Calculated properties

According to DFT-PBEsol, Va_Ti^× (13-fold site) in tetragonal CoPdTi4 [No. 123] (24-atom cell, from the pure elements) has a formation enthalpy of 3.45 eV.
At the DFT-r2SCAN level, a neutral Pd vacancy (next to 8 Pd and 4 Ti) in Ti2Pd5 [P-1] (28-atom cell, Pd-rich) shows a formation enthalpy of 2.00 eV.
According to DFT-r2SCAN, Va_Fe^× in trigonal FeNi2 [No. 164] (27-atom cell, Fe-rich) has a formation enthalpy of 1.54 eV.
At the r2SCAN+D3(BJ)-ATM+SOC level, Hg_Mg^× in monoclinic Hg2MgSTe2 [No. 8] (36-atom cell, from the pure elements) (remark: doubtful: it includes the strain energy of another functional's geometry) shows a formation enthalpy of 1.89 eV.
At the DFT-HSE06 level, Va_Si^× in rhombohedral SeSi3Te3Y8 [No. 166] (30-atom cell, from the pure elements) (remark: doubtful: it includes the strain energy of another functional's geometry) shows a formation enthalpy of 2.67 eV.
At the OFR2 level, Ir_i^× in tetragonal Al5Ir [No. 140] (48-atom cell, Al-rich) (remark: doubtful: it includes the strain energy of another functional's geometry) shows a formation enthalpy of 1.46 eV.
At the DFT-r2SCAN level, B_i^× in NbO-type MoN (24-atom cell, Mo-rich) shows a formation enthalpy of -0.25 eV.
According to DFT-r2SCAN, Sn_Mn^× in tetragonal BaMn2Sn2 [No. 139] (25-atom cell, from the pure elements) has a formation enthalpy of 0.84 eV.
According to r2SCAN+rVV10, a neutral Al-on-Nb antisite in Nb2V3Al [R-3m] (24-atom cell, from the pure elements) (remark: doubtful: it includes the strain energy of another functional's geometry) has a formation enthalpy of 0.42 eV.
According to rVV10, Cd_i^× in orthorhombic CdS3Sn2 [No. 44] (30-atom cell, from the pure elements) has a formation enthalpy of 1.58 eV.
According to r2SCAN+SOC, Va_Ta^× (next to 12 Ta and 2 W) in orthorhombic Ta5W [No. 65] (24-atom cell, Ta-rich) (remark: doubtful: it includes the strain energy of another functional's geometry) has a formation enthalpy of 3.63 eV.
At the DFT-r2SCAN level, Va_Cu^× in tetragonal AuCuPt4 [No. 123] (24-atom cell, from the pure elements) shows a formation enthalpy of 1.52 eV.